{"formula": "Zr4MoCN4", "sg": "Imm2, no. 44", "xc": "MACE-MPA-0 (machine-learned potential)", "bulk modulus [GPa]": 256}
{"formula": "Ba2PbS3", "sg": "P-3m1, no. 164", "case": "on the lattice of Ba2CaS3", "xc": "SevenNet-0 (machine-learned potential)", "bulk modulus [GPa]": 53}
{"formula": "Ti2SiAsTe2", "sg": "P-4m2, no. 115", "xc": "HSE06+D3(BJ)", "bulk modulus [GPa]": 75}
{"formula": "Ag2BrI", "sg": "P4/mmm, no. 123", "xc": "DFT (PBEsol)", "bulk modulus [GPa]": 50}
{"formula": "Al4GeSb2Se", "sg": "I-42m", "xc": "DFT (PBEsol)", "bulk modulus [GPa]": 56}
{"formula": "Sr2HFBr2", "sg": "P-4m2", "xc": "PET-MAD-S 1.6 (machine-learned potential)", "bulk modulus [GPa]": 39}
{"formula": "BaB6", "sg": "Pm-3m, no. 221", "xc": "PET-OMat-S (machine-learned potential)", "bulk modulus [GPa]": 127}
{"formula": "Ca5In4Al", "sg": "P4/mmm", "case": "on the lattice of Ca5Mg4Al", "xc": "PET-OMAD-S (machine-learned potential)", "bulk modulus [GPa]": 26}
{"formula": "LaPdAl", "sg": "C2/m, no. 12", "xc": "DFT (PBEsol)", "bulk modulus [GPa]": 74}
{"formula": "TiZr3S6Se2", "sg": "R-3m, no. 166", "xc": "DFT (PBEsol)", "bulk modulus [GPa]": 43}
{"formula": "CoPt3Ni12", "sg": "P4/mmm", "xc": "PET-OMat-S (machine-learned potential)", "bulk modulus [GPa]": 204}
{"formula": "SrMnSn3", "sg": "Pm-3m, no. 221", "xc": "r2SCAN meta-GGA", "remark": "not the ground state", "bulk modulus [GPa]": 42}
{"formula": "CsClF", "sg": "I4/mmm, no. 139", "xc": "DFT (PBEsol)", "bulk modulus [GPa]": 20}
{"formula": "Rb2GeBr2I2", "sg": "I4/mmm", "xc": "r2SCAN meta-GGA", "bulk modulus [GPa]": 16}
{"formula": "Ti3Cu5", "sg": "Cmmm, no. 65", "xc": "MACE-MPA-0 (machine-learned potential)", "bulk modulus [GPa]": 127}
{"formula": "Al6N2P3As", "sg": "Cm", "xc": "PET-OMat-S (machine-learned potential)", "bulk modulus [GPa]": 97}
{"formula": "W4Al3", "sg": "I4/mmm, no. 139", "xc": "PET-OMAD-S (machine-learned potential)", "bulk modulus [GPa]": 200}
{"formula": "TaPt6Sn", "sg": "P4/mmm, no. 123", "case": "on the lattice of TaPt6Ga", "xc": "PET-MAD-S 1.6 (machine-learned potential)", "bulk modulus [GPa]": 236}
{"formula": "WRuNi2", "sg": "I4/mmm", "xc": "PET-OMat-S (machine-learned potential)", "bulk modulus [GPa]": 253}
{"formula": "PdTa2O6", "sg": "P42/mnm", "xc": "PET-OMat-S (machine-learned potential)", "bulk modulus [GPa]": 188}
{"formula": "Pt5InGe", "sg": "P4/mmm, no. 123", "xc": "PET-OMAD-S (machine-learned potential)", "bulk modulus [GPa]": 203}
{"formula": "RhIn2", "sg": "Fm-3m, no. 225", "xc": "DFT (PBEsol)", "bulk modulus [GPa]": 108}
{"formula": "AuAlSnSe4", "sg": "I-4, no. 82", "xc": "DFT (PBEsol)", "bulk modulus [GPa]": 34}
{"formula": "Ta3Y2S6", "sg": "R32, no. 155", "xc": "PET-MAD-S 1.6 (machine-learned potential)", "bulk modulus [GPa]": 112}
{"formula": "Cd4Hg3S6Se", "sg": "R3m, no. 160", "xc": "Stillinger-Weber (force field)", "bulk modulus [GPa]": 63}
{"formula": "Mg3HgZnTe5", "sg": "R3m, no. 160", "xc": "PET-MAD-S 1.6 (machine-learned potential)", "bulk modulus [GPa]": 38}
{"formula": "ZrSc3N4", "sg": "Pm-3m", "xc": "PET-MAD-S 1.6 (machine-learned potential)", "bulk modulus [GPa]": 211}
{"formula": "Sr3Ta2TiO9", "sg": "P-3m1, no. 164", "xc": "DFT (PBEsol)", "bulk modulus [GPa]": 188}
{"formula": "Ca2LuAgTe4", "sg": "P2/m, no. 10", "xc": "r2SCAN meta-GGA", "bulk modulus [GPa]": 47}
{"formula": "MgTi3Co4", "sg": "R-3m, no. 166", "xc": "EAM (force field)", "bulk modulus [GPa]": 124}
{"formula": "Ti3MoAl2", "sg": "Cmmm, no. 65", "case": "on the lattice of Ti3MoGa2", "xc": "DFT (PBEsol)", "bulk modulus [GPa]": 156}
{"formula": "TaNi5", "sg": "F-43m, no. 216", "xc": "EAM (force field)", "bulk modulus [GPa]": 158}